Calculated properties

(110) Sn3Sb2As surface (space group I4/mmm, No. 139), t_film = 12.0 Å / DFT (PBEsol) / E_vac − E_F: 4.5 eV
(001) IrPt8 surface (space group I4/mmm, No. 139), t_film = 3.9 Å / DFT (PBEsol) / E_vac − E_F: 5.8 eV
RhNi3, film with its surfaces parallel to the (100) planes, thickness ≈ 8 Å, indexed as {0001} in the underlying hexagonal cell, Fe substituted for the outermost Ni / DFT (PBEsol) / E_vac − E_F: 5.2 eV
(110) TiPdCuIn surface (space group F-43m, No. 216), t_film = 11.1 Å / TASK / E_vac − E_F: 4.1 eV